Simulation summary

At the PET-OMAD-S (machine-learned potential) level, Tl2PBi (I-42d) shows a bulk modulus of 38 GPa.